{"formula": "cubic BN (boron nitride)", "sg": "F-43m, no. 216", "case": "Ag(B) defect", "xc": "DD-RSH-CAM", "remark": "this charge state isn't settled", "nearest-neighbour Ag–N distance, charge state +1 [Å]": 1.91, "Ag dopant offset from the lattice site at q = +1 [Å]": 0.01, "nearest-neighbour Ag–N distance, charge state 0 [Å]": 1.91, "Ag dopant offset from the lattice site at q = 0 [Å]": 0.05, "nearest-neighbour Ag–N distance, charge state -1 [Å]": 1.91, "Ag dopant offset from the lattice site at q = -1 [Å]": 0.02}
{"formula": "monoclinic Al7BN8", "sg": "Cm, no. 8", "case": "Ag(Al) defect, ordered-alloy cell, site 4b, N coordination number 4, mean interatomic distance to these N atoms 1.90 Å", "xc": "DD-RSH-CAM", "nearest-neighbour Ag–N distance, charge state -1 [Å]": 2.13, "Ag dopant offset from the lattice site at q = -1 [Å]": 0.24, "nearest-neighbour Ag–N distance, charge state -2 [Å]": 2.20, "Ag dopant offset from the lattice site at q = -2 [Å]": 0.21, "nearest-neighbour Ag–N distance, charge state -4 [Å]": 2.19, "Ag dopant offset from the lattice site at q = -4 [Å]": 0.25}